DFT results

Calculations on trigonal Sn6SiC in P3m1 (+0.75% (0001) biaxial strain) with PET-OMat-S (machine-learned potential) (remark: without LO-TO splitting) yield a highest-frequency Γ mode without LO–TO splitting of 497 cm^-1.
With SCAN+rVV10, we obtain for FrInO2 in I-42d (+1% uniaxial strain along [100]) an E_strain of 0.440 meV per atom and a uniaxial stress (tension positive) of 0.767 GPa.
With DFT (PBEsol), we obtain for cubic LiTiRhPb in F-43m an atomic volume of 15.8 A^3/atom.
With optPBE-vdW, we obtain for Pd9CdIn2 in P-3m1 a density of states within about 0.4 eV of the Fermi energy of 0.871 states/eV per atom and a mixing energy relative to Pd3In and Pd3Cd in the Pm-3m structure of 0.292 meV per atom.
With DFT-LDA, we obtain for monoclinic Al2Se5 in C2/m (ε_[010] = -3%, uniaxial) a lowest q = 0 optical phonon frequency ν_opt (minus sign if imaginary) of 50.99 cm^-1.
With HSE06 hybrid DFT, we obtain for rhombohedral Sn5SSe3Te in R3m (ε_[0001] = -1.5%, uniaxial) an atomic volume of 27.7 A^3/atom.
With PET-OMat-S+D3(BJ) (machine-learned potential), we obtain for orthorhombic MgP2 in Pna21 a lowest q = 0 optical phonon frequency ν_opt (minus sign if imaginary) of 59.75 cm^-1, a mean κ_lat (T = 300 K) of 7.578 W m⁻¹ K⁻¹ and an average lattice thermal conductivity of the isotopically pure crystal at 300 K of 7.636 W m⁻¹ K⁻¹.
With DFT (PBEsol), we obtain for tetragonal ZnSnBi2 in I-42d (ε_[001] = +0.75%, uniaxial) an atomic volume of 34.2 A^3/atom.